Crystal & Space group & Case & Theory & Conduction-band effective mass [m0] & observed \\
\hline
AlIn2P2As & I-4m2 & - & DFT (PBEsol) & 0.08 & - \\
rock-salt AgCl & Fm-3m & at 6 GPa & GFN1-xTB (tight binding) & 0.64 & AgCl (Fm-3m) at ambient pressure: electron mass 0.431 m_e (polaron mass, cyclotron resonance) \\